DFT results

Crystal	Space group	Functional	Result
PbO2	I41/amd	r2SCAN with spin–orbit coupling	valence spin splitting 0.00 meV; valence spin splitting coefficient α 0.00 eV Å; conduction spin splitting 0.00 meV; conduction spin splitting coefficient α 0.00 eV Å
LiPb2YTe4	P2/m	r2SCAN with spin–orbit coupling	valence spin splitting 0.00 meV; valence spin splitting coefficient α 0.00 eV Å; conduction spin splitting 0.00 meV; conduction spin splitting coefficient α 0.00 eV Å
Ca3Si2P4	P2_1/c	r2SCAN with spin–orbit coupling	valence spin splitting 0.00 meV; valence spin splitting coefficient α 0.00 eV Å; conduction spin splitting 0.00 meV; conduction spin splitting coefficient α 0.00 eV Å
NaBaMoN3	C2/c	r2SCAN with spin–orbit coupling	valence spin splitting 0.00 meV; valence spin splitting coefficient α 0.00 eV Å; conduction spin splitting 0.00 meV; conduction spin splitting coefficient α 0.00 eV Å
SrAgTeBr	R-3m	r2SCAN with spin–orbit coupling	valence spin splitting 0.00 meV; valence spin splitting coefficient α 0.00 eV Å; conduction spin splitting 0.00 meV; conduction spin splitting coefficient α 0.00 eV Å
RaCaBr4	P2/c	r2SCAN with spin–orbit coupling	valence spin splitting 0.00 meV; valence spin splitting coefficient α 0.00 eV Å; conduction spin splitting 0.00 meV; conduction spin splitting coefficient α 0.00 eV Å
C17H15ClO5	P-1	r2SCAN with spin–orbit coupling	valence spin splitting 0.00 meV; valence spin splitting coefficient α 0.00 eV Å; conduction spin splitting 0.00 meV; conduction spin splitting coefficient α 0.00 eV Å
Li2Cu2ZrS4	C2/m	r2SCAN with spin–orbit coupling	valence spin splitting 0.00 meV; valence spin splitting coefficient α 0.00 eV Å; conduction spin splitting 0.00 meV; conduction spin splitting coefficient α 0.00 eV Å
Ca2Sb2O7	Imma	r2SCAN with spin–orbit coupling	valence spin splitting 0.00 meV; valence spin splitting coefficient α 0.00 eV Å; conduction spin splitting 0.00 meV; conduction spin splitting coefficient α 0.00 eV Å
CdTa(BF4)F6	P2_1/c	r2SCAN with spin–orbit coupling	valence spin splitting 0.00 meV; valence spin splitting coefficient α 0.00 eV Å; conduction spin splitting 0.00 meV; conduction spin splitting coefficient α 0.00 eV Å
Rb2KWO3F3	Fmm2	r2SCAN with spin–orbit coupling	valence spin splitting 0.00 meV; conduction spin splitting 7 meV; conduction spin splitting coefficient α 0.07 eV Å
RhPTe	P2_13	r2SCAN with spin–orbit coupling	valence spin splitting 100 meV; conduction spin splitting 56 meV